Simulation summary

At the r2SCAN meta-GGA level, tetragonal MgFeO₂ (No. 123) shows a crystal density of 4.875 g/cc, an average distance from each atom to its closest neighbor of 2.110 Å, a Fe–neighbour distance averaged over the 6 closest atoms of 2.122 Å and a Mg–neighbour distance averaged over the 6 closest atoms of 2.122 Å.

According to r2SCAN meta-GGA, hexagonal Ru₃Ge (No. 194) has a cell volume per atom of 14 Å³ per atom.

At the DFT (PBEsol) level, a (100)-oriented surface of orthorhombic KNa₂P (No. 59) (4.9 Å thick film) shows an electron affinity (EA) of 2.3 eV.

At the r2SCAN meta-GGA level, monoclinic La₃Pt₄Zn₄ (No. 12) shows a DOS near E_F (about ±0.4 eV) of 0.496 states/eV per atom.

At the rMS-RPBEl level, a (001)-oriented surface of orthorhombic MnFe₄ (No. 69) (9.9 Å thick film) shows a DOS near E_F (about ±0.2 eV) of 0.865 states/eV per atom, an electron spin polarization in an energy window around E_F of 1.32 % and a maximum atom-resolved spin moment of 2.624 μ_B.

At the BEEF-vdW level, a zirconium-on-lanthanum substitution in rhombohedral LaYSbBi (No. 160) (with 14.3% zirconium) shows a DOS near E_F (about ±0.4 eV) of 0.230 states/eV per atom.

At the BLYP level, orthorhombic TiHf₆Zr₂ (No. 38) shows a DOS near E_F (about ±0.4 eV) of 1.084 states/eV per atom.

According to PET-OMAD-S (machine-learned potential), zinc-blende GeC (F-43m) has a Hill-averaged shear modulus G_H of 141.7 GPa, a VRH-averaged elastic modulus E of 335.8 GPa, a mixing energy relative to C and Ge in the Fd3̄m structure of 363.3 meV/atom, a Poisson's ratio (Voigt–Reuss–Hill average) of 0.185, a longitudinal sound velocity v_l (polycrystalline) of 7.872 km/s and a transverse acoustic velocity v_T in polycrystalline form of 4.896 km/s.

At the HSE06 hybrid DFT level, a neutral Ni interstitial in LaNiBi (F-43m) (24-atom cell) shows a calculated energy separation between the highest filled and lowest empty states of 0.061 eV.

At the r²SCAN+rVV10 level, a (112̄0)-oriented surface of trigonal Y₂CN₂O₂ (No. 164) (9.2 Å thick film) shows a calculated band gap of 3.5 eV.

At the HSE06 hybrid DFT level, Mn5Ir (P-62m) shows a DOS near E_F (about ±0.2 eV) of 0.793 states/eV per atom.

According to r²SCAN+SOC, a (010)-oriented surface of orthorhombic Nb₂C (No. 62) (9.2 Å thick film) has a calculated band gap of 0.0 eV. Measurements on bulk NbC0.5 (alloy, orthorhombic) find a band gap of 0 eV (a metal, no gap).